DFT results

HSE run on Cs2AuSb (Cmcm) finished: net spin moment = 0.00 μB per atom
rev-vdW-DF2 run on CsSnF3 (Cmcm) finished: net spin moment = 0.00 μB per atom
r2SCAN+rVV10 run on tetragonal CsF₄La (P4/mmm) finished: net spin moment = 0.00 μB per atom
GGA-PBE run on NaVReO6 (F-43m) finished: net spin moment = 0.00 μB per atom